Simulation summary

When Si4GeSn3 in Cm is calculated with r2SCAN meta-GGA (remark: doubtful: the gap is so narrow that the bands may be inverted), the electron band mass is 0.09 m₀.
We ran DFT-LDA on Li2BiNbO6 in R3 and found that its electron band mass is 0.79 m₀.
We ran r2SCAN meta-GGA on Sr2AlNbO6 in P4/mmm (on the lattice of Sr2ScNbO6) (remark: doubtful) and found that its electron band mass is 0.46 m₀.
When Pb3CdSe2Te2 in R3m is calculated with DFT (PBE), the electron band mass is 0.18 m₀.
We ran DFT-LDA on CuBiSCl2 in Cmcm and found that its electron band mass is 0.38 m₀.
When TiSnS2Se2 in P3m1 is calculated with r2SCAN+rVV10 (remark: doubtful: the gap is so narrow that the bands may be inverted), the electron band mass is 0.63 m₀.
We ran LAK on GeBr4 in P-43m (+4.5% biaxial strain in the (001) plane) (remark: doubtful) and found that its electron band mass is 0.59 m₀.
We ran DFT-LDA on Ga4PAs3 in Amm2 (+1.5% biaxial strain in the (001) plane) and found that its electron band mass is 0.03 m₀. Experiment gives GaP0.25As0.75 (alloy, F-43m) an electron mass of 0.15 m_e (5.7e+18 carriers per cm³, 300 K, n-type, reflectivity and Faraday rotation).
When Ba2ZrTiO6 in Pmm2 (+0.75% shear strain between [001] and [100]) is calculated with DFT (PBE) (remark: doubtful: the cells may differ in a second way, such as a distortion that only some of them made, so their differences needn't come from the stated change), the electron band mass is 0.75 m₀.
We ran DFT-LDA on WSe3 in P21/c and found that its electron band mass is 0.31 m₀.
We ran LAK on Sc3InN4 in R-3m and found that its electron band mass is 0.48 m₀.
We ran SCAN on orthorhombic tridymite (SiO2) in C2221 and found that its electron band mass is 0.54 m₀. Experiment gives SiO2 (amorphous) an electron mass of 0.5 m_e (film, tunnelling effective mass, thermally grown thin oxide, Fowler-Nordheim tunnelling).
We ran optB88-vdW on ScAuTi2O6 in I-42m and found that its electron band mass is 0.53 m₀.
When Al2O3 in R-3 (-1.5% biaxial strain in the (0001) plane) is calculated with DFT (PBE), the electron band mass is 0.39 m₀.
We ran BLYP on ZrTiO4 in P2/c (+2% biaxial strain in the (010) plane, other dimensions held) and found that its electron band mass is 0.74 m₀.
We ran r2SCAN+rVV10 on PbSiP2 in P3m1 and found that its electron band mass is 0.32 m₀.
We ran GLLB-SC on a sheet of ZrPtS2Se2 (+0.75% biaxial strain in its plane) and found that its electron band mass is 0.40 m₀.
We ran DFT-LDA on Li5NaCl6 in C2/m and found that its electron band mass is 0.46 m₀.
We ran r2SCAN meta-GGA on Zn2SeTe in Pm and found that its electron band mass is 0.12 m₀.
When CdZn4S4Se in R3m (+0.75% biaxial strain in the (0001) plane) is calculated with DFT (PBE), the electron band mass is 0.15 m₀.
We ran DFT (PBE) on YGa4N5 in R-3m and found that its electron band mass is 0.23 m₀.
We ran r2SCAN meta-GGA on InGa5N6 in Cm (+3% uniaxial strain along [001]) and found that its electron band mass is 0.14 m₀.
We ran DFT (PBEsol) on MoWO6 in P4mm (+1.2% biaxial strain in the (110) plane) (remark: doubtful: the cells may differ in a second way, such as a distortion that only some of them made, so their differences needn't come from the stated change) and found that its electron band mass is 0.34 m₀.
When SrSnHf2O6 in P4/mmm is calculated with DFT (PBEsol) (remark: doubtful), the electron band mass is 0.48 m₀.
When CaF2 in Fm-3m (+1% biaxial strain in the (111) plane, other dimensions held) is calculated with DFT (PBE), the electron band mass is 0.56 m₀.
We ran DFT (PBEsol) on Ca2BiNbO6 in I4/m and found that its electron band mass is 0.62 m₀.
When Sc2ReO5 in P4/n (on the lattice of Y2ReO5) is calculated with DFT (PBE) (remark: doubtful), the electron band mass is 1.52 m₀.
We ran r2SCAN meta-GGA on perovskite KTaO3 and found that its electron band mass is 0.42 m₀. Measurements on KTaO3 (Pm-3m) find an electron mass of 0.8 m_e (perovskite, density-of-states, Seebeck coefficient).
We ran GLLB-SC on Ge3Si3N8 in Pm and found that its electron band mass is 0.37 m₀.
When KLaTi2O6 in P4/mmm (+3% biaxial strain in the (100) plane, other dimensions held) is calculated with DFT-LDA (remark: doubtful), the electron band mass is 0.61 m₀.
When Mg4SnGeSi2N8 in P1 (+2% uniaxial strain along [001], other dimensions held) is calculated with DFT (PBEsol), the electron band mass is 0.28 m₀.
We ran SCAN on Sr2HfTiO6 in Pmm2 (+3% biaxial strain in the (001) plane) and found that its electron band mass is 1.07 m₀.